{"compound": "InAl2N2P", "space_group": "Cm, no. 8", "system": "neutral nitrogen vacancy defect (site 3 of 4), 36-atom cell, from the pure elements", "method": "mBEEF", "remark": "doubtful: it includes the strain energy of another functional's geometry", "energy of formation [eV]": 3.57}
{"compound": "Mg2Pb3S3Se2", "space_group": "Cm", "system": "neutral S vacancy (site 1 of 3), 30-atom cell, from the pure elements", "method": "MS2", "remark": "doubtful: it includes the strain energy of another functional's geometry", "energy of formation [eV]": 2.79}
{"compound": "ordered Sn0.3Ge0.3Si0.4", "space_group": "Cm, no. 8", "system": "neutral germanium vacancy defect (next to 1 Ge, 1 Si and 2 Sn), 30-atom cell, from the pure elements", "method": "SCAN", "remark": "doubtful: it includes the strain energy of another functional's geometry", "energy of formation [eV]": 2.22}
{"compound": "Sr3P2", "space_group": "P-3m1, no. 164", "system": "neutral xenon interstitial, 30-atom cell, P-rich", "method": "PBEsol", "energy of formation [eV]": 2.17}